PBEsol+D3(BJ) run on GaSe, sheet, two layers, turned 180°, Se over Se finished: VBM depth below vacuum = 5.5 eV
PBE+D3(BJ) run on ordered AlTe0.5Se0.5, two-dimensional structure, bilayer, one layer rotated by 180°, Se at the hollow site (remark: doubtful) finished: VBM depth below vacuum = 5.1 eV
hybrid DFT (HSE06) run on InS, two-dimensional structure, bilayer, parallel stacking, S above a hollow site finished: VBM depth below vacuum = 6.6 eV
DFT (PBE) run on WSSe, two-dimensional structure, bilayer, 180° twist, S on top of W (remark: doubtful) finished: VBM depth below vacuum = 4.2 eV
vdW-DF-cx run on Bi2Se2Te, two-dimensional structure, bilayer, one layer rotated by 180°, Se directly above Se finished: VBM depth below vacuum = 5.8 eV
DFT (LDA) run on InGaSTe, sheet, two layers, parallel, S over Ga (remark: doubtful) finished: VBM depth below vacuum = 5.0 eV
PBE+D3(BJ) run on MoSSe, two-dimensional structure, parallel-stacked bilayer, S on top of Se (remark: doubtful) finished: VBM depth below vacuum = 4.6 eV
HSE06@PBE run on ordered HfNI0.5Br0.5, two-dimensional structure, parallel-stacked bilayer, I on top of Br (remark: doubtful) finished: VBM depth below vacuum = 5.8 eV
rev-vdW-DF2 run on BiSbSe3, sheet, two layers, parallel, Se over Sb (remark: doubtful) finished: VBM depth below vacuum = 5.6 eV
DFT (LDA) run on MoS2, two-dimensional structure finished: VBM depth below vacuum = 6.2 eV
rSCAN run on GaS, two-dimensional structure finished: VBM depth below vacuum = 6.6 eV
HSE06@PBE run on BiSbSTe2, two-dimensional structure, parallel-stacked bilayer, Te on top of Sb (remark: doubtful) finished: VBM depth below vacuum = 5.0 eV
DFT (LDA) run on WTe2, two-dimensional structure, bilayer, one layer rotated by 180°, Te at the hollow site finished: VBM depth below vacuum = 5.0 eV
PBE+D3(BJ) run on ordered GaSe0.5S0.5, two-dimensional structure, parallel-stacked bilayer, S on top of Se (remark: doubtful) finished: VBM depth below vacuum = 5.5 eV
DFT (r2SCAN) run on MoTe2, two-dimensional structure finished: VBM depth below vacuum = 5.0 eV
r²SCAN+D3(BJ) run on WSTe, sheet, two layers, turned 180°, S over a hollow (remark: doubtful) finished: VBM depth below vacuum = 3.2 eV
r²SCAN+rVV10 run on WS2, two-dimensional structure, bilayer, one layer rotated by 180°, S directly above S finished: VBM depth below vacuum = 5.7 eV
r²SCAN+D3(BJ) run on ordered InSe0.5S0.5, two-dimensional structure, bilayer, one layer rotated by 180°, Se at the hollow site (remark: doubtful) finished: VBM depth below vacuum = 6.2 eV
r²SCAN+D3(BJ) run on InTe, two-dimensional structure, bilayer, parallel stacking, Te above a hollow site (remark: doubtful) finished: VBM depth below vacuum = 5.2 eV
rVV10 run on SnS2, two-dimensional structure, bilayer, one layer rotated by 180°, S directly above S finished: VBM depth below vacuum = 6.8 eV
DFT (LDA) run on Sb2Se2Te, sheet, two layers, turned 180°, Se over Te finished: VBM depth below vacuum = 5.2 eV
DFT (PBEsol) run on HfSSe, two-dimensional structure, parallel-stacked bilayer, S on top of Se finished: VBM depth below vacuum = 5.7 eV
r²SCAN+D4 run on MgCl2, two-dimensional structure, parallel-stacked bilayer, Cl on top of Mg finished: VBM depth below vacuum = 8.6 eV
DFT (r2SCAN) run on WSeTe, two-dimensional structure (remark: doubtful) finished: VBM depth below vacuum = 5.5 eV